Q: What does r2SCAN meta-GGA give for cubic Rh7Sc4Si6 in Im-3m?
A: The net magnetization is 0.00 μB per atom.

Q: What does r2SCAN+rVV10 give for orthorhombic Fe2SrSe4 in Ama2?
A: The net magnetization is 0.00 μB per atom.

Q: What does r2SCAN+U give for Ca2MgWO6 in P21/c?
A: The net magnetization is 0.00 μB per atom.

Task: estimate the r2SCAN+rVV10 result for trigonal SnMnTiSb in P3m1.
Answer: net magnetization 0.97 μB per atom

Task: estimate the GGA-PBE result for orthorhombic CaC2O4Cl2 in Fdd2.
Answer: net magnetization 0.00 μB per atom

Task: estimate the r2SCAN+rVV10 result for trigonal Pt3CoSe8 in P-3m1.
Answer: net magnetization 0.00 μB per atom

Q: What does r2SCAN meta-GGA give for hexagonal PtLaGe in P63/mmc?
A: The net magnetization is 0.00 μB per atom.

Task: estimate the r2SCAN meta-GGA result for orthorhombic HgYCsSe3 in Cmcm.
Answer: net magnetization 0.00 μB per atom

Task: estimate the r2SCAN+rVV10 result for monoclinic TaCsSe5 in C2.
Answer: net magnetization 0.00 μB per atom

Q: What does GGA-PBEsol give for rhombohedral MoLiN2 in R3m?
A: The net magnetization is 0.00 μB per atom.

Task: estimate the r2SCAN+U result for monoclinic MnCoLi2O4 in P2/m.
Answer: net magnetization 0.00 μB per atom

Task: estimate the r2SCAN meta-GGA result for tetragonal RhMn2Li3P3 in P4/nmm.
Answer: net magnetization 0.00 μB per atom